Computed values

PBEsol+D3 run on seleninyl fluoride (space group P2₁/m), pressure: 2 GPa finished: calculated energy gap = 3.91 eV
DD-r²SCANH+SOC run on Al₃In₂As₄Sb (space group R3m) finished: calculated energy gap = 1.06 eV
r2SCAN meta-GGA run on In₃NAs₂ (space group P3m1), under biaxial strain of -2% in the (101̄0) plane finished: calculated energy gap = 0.00 eV
PBEsol+SOC run on Sr-Ag-Ga compound SrAg₃Ga (space group I4mm) finished: calculated energy gap = 0.00 eV
r²SCAN+rVV10 run on TiMoS3Se (space group P3m1), +2.25% uniaxial strain along [11-20] finished: calculated energy gap = 0.00 eV
DFT (PBEsol) run on potassium lanthanum oxide (KLaO₂) (space group R3̄m) finished: calculated energy gap = 3.75 eV
HSE06 hybrid DFT run on vanadium nitride (space group I4/mmm), cell parameters taken from FeN finished: calculated energy gap = 0.00 eV; vs measured: unstrained VN (NaCl type, Fm-3m): band gap 0 eV (a metal, no gap)
DFT-LDA run on cesium lutetium indium fluoride (CsLuInF₇) (space group Amm2) finished: calculated energy gap = 4.19 eV
DD-PBE0 run on In₂Li₂Se₃Te (space group C2) finished: calculated energy gap = 2.55 eV
QSGW run on ordered In₀.₂₅Al₀.₇₅N (space group P3m1), pressure: 4 GPa finished: calculated energy gap = 3.51 eV
B1WC run on Ag₂RbKCs₂P₂ (space group Pm) finished: calculated energy gap = 1.88 eV
r2SCAN meta-GGA run on Mg₃BeS₃Se (space group R3m) finished: calculated energy gap = 3.32 eV
r²SCAN+D3(BJ) run on VP2 (space group C2/m), +0.8% uniaxial strain along [001] finished: calculated energy gap = 0.00 eV
MS1 run on ZrTiPt2Si2 (space group P-4m2) finished: calculated energy gap = 1.28 eV
mBEEF run on Sn₂TiSSe₅ (space group P3m1) finished: calculated energy gap = 0.38 eV
SCAN0 run on cinnabar (mercury sulfide) (space group P3₂21), under biaxial strain of +1.6% in the (112̄0) plane finished: calculated energy gap = 3.21 eV; vs measured: unstrained HgS (P3121): band gap 2.1 eV (red form)
r2SCAN meta-GGA run on Mg₃Pb₄Se₂Te₅ (space group R3m) finished: calculated energy gap = 0.84 eV
HSE03 run on Sr3InO (space group Pm-3m) finished: calculated energy gap = 0.00 eV
GW (G0W0@HSE06) run on FeTeSe (space group Pmn2₁) finished: calculated energy gap = 1.30 eV
LMBJ run on Zn₅S₂Se₂Te (space group I4̄m2) finished: calculated energy gap = 2.46 eV
revTPSS run on rhombohedral barium titanate, under uniaxial strain of +0.75% in the [112̄0] direction finished: calculated energy gap = 2.48 eV; vs measured: BaTiO3 (perovskite): band gap 3.2 eV (approximate, undoped)
HISS run on titanium gallium nitride (Ti₂GaN) (space group P6₃/mmc), cell parameters taken from Ti₂AlN finished: calculated energy gap = 0.00 eV
DFT (PBEsol) run on yttrium ruthenium silicide (Y₂RuSi) (space group P4/mmm) finished: calculated energy gap = 0.00 eV
HSE06 hybrid DFT run on Nb3Mn (space group Cmmm) finished: calculated energy gap = 0.00 eV
BEEF-vdW run on cesium gold iodide (Cs₂AuI) (space group P4/mmm) finished: calculated energy gap = 2.32 eV
DFT-LDA run on sodium gallate (space group R3̄m), under biaxial strain of +1% in the (0001) plane finished: calculated energy gap = 3.29 eV
HSE12 run on yttrium silver fluoride (Y₂AgF₈) (space group C2/m) finished: calculated energy gap = 0.00 eV
SCAN+rVV10 run on magnesium lanthanum silicide (Mg₂LaSi₂) (space group P4/mmm) finished: calculated energy gap = 0.00 eV
DD-RSH-CAM run on NaAgF2 (space group P63/mmc) finished: calculated energy gap = 6.66 eV
DFT (PBEsol) run on cesium mercury chloride (Cs₂HgCl) (space group Cmcm) finished: calculated energy gap = 0.00 eV
DD-r²SCANH run on NaYSSe (space group Cmmm) finished: calculated energy gap = 3.16 eV
WC run on 4H-silicon carbide (space group P6₃mc) finished: calculated energy gap = 2.15 eV; vs measured: band gap 3.26 eV (4H, indirect)